A full inhibitor layer of phenylphosphonic acid (bound by PhPO3H2 → PC6H6O3* + ½ H2) on clean Mo(110) (1.54 nm² surface unit cell, packing density 2.0 molecules/nm²) was studied in r2SCAN+rVV10, where its work function Φ equals 3.42 eV. an N,N'-dimethylacetamidinate adlayer on the (0001) surface of ruthenium (1.02 nm² cell, Me-amd: N,N'-dimethylacetamidinate) was studied in rev-vdW-DF2, where its eΦ at an adsorbate coverage of 3.9 per nm² equals 2.16 eV and its adsorbate Bader charge, averaged over the adlayer, at 3.9 adsorbates/nm² equals -0.52 e. A full inhibitor layer of butylphosphonic acid (bound by BuPO3H2 → PC4H10O3* + ½ H2) on clean Cu(111) (1.48 nm² surface unit cell, packing density 5.4 molecules/nm²) was studied in r2SCAN+rVV10, where its work function Φ equals 3.67 eV. OH adsorbed on Ir(211) (1.09 nm² surface supercell) was studied in rev-vdW-DF2 (remark: at best metastable in rev-vdW-DF2; lies above a mixture of thinner and denser layers in rev-vdW-DF2), where its eΦ at an adsorbate coverage of 7.3 per nm² equals 5.39 eV, its adsorbate Bader charge, averaged over the adlayer, at 7.3 adsorbates/nm² equals -0.41 e, its eΦ at an adsorbate coverage of 9.1 per nm² equals 5.38 eV and its adsorbate Bader charge, averaged over the adlayer, at 9.1 adsorbates/nm² equals -0.41 e. Within rev-vdW-DF2, an atomic Pt adlayer on platinum (111) (1.29 nm² surface supercell) (remark: lies above a mixture of thinner and denser layers in rev-vdW-DF2) is found to have an eΦ at an adsorbate coverage of 2.3 per nm² of 5.47 eV, an adsorbate Bader charge, averaged over the adlayer, at 2.3 adsorbates/nm² of -0.04 e, an eΦ at an adsorbate coverage of 4.7 per nm² of 5.49 eV, an adsorbate Bader charge, averaged over the adlayer, at 4.7 adsorbates/nm² of -0.03 e, an eΦ at an adsorbate coverage of 7.0 per nm² of 5.60 eV and an adsorbate Bader charge, averaged over the adlayer, at 7.0 adsorbates/nm² of -0.04 e.